DFT results

Q: What does r²SCAN give for HfTa3C4 in Pm-3m?
A: The shear modulus of elasticity is 228 GPa, the Young's modulus is 551 GPa, the Poisson ratio (ν) is 0.21, the ρ is 14 g/cm3, the B is 316 GPa and the universal anisotropy index A^U is 0.17.

Task: estimate the r²SCAN+rVV10 result for monoclinic C₁₄H₈Cl₄K₂O₅ in C2/c, No. 15.
Answer: volume 12.6 Å^3/atom

Q: What does r²SCAN+rVV10 give for hexagonal Cs₃AgPo in P6₃/m, No. 176?
A: The real permittivity ε′ at 633 nm is 4.3 and the ε2 at 633 nm is 1.3.

Q: What does r²SCAN give for tetragonal YSc₂In₉ in P4/mmm, No. 123?
A: The unscreened plasma energy of the conduction electrons is 5.77 eV, the energy of the lowest-lying plasmon is 12.19 eV, the negative of the ratio of the real to the imaginary part of the permittivity at 633 nm is 0.60, the solar absorptance at zero transmittance is 30 %, the luminous transmittance of a 10 nm thick film is 18 % and the width of the photon-energy range with hyperbolic dispersion is 0.00 eV.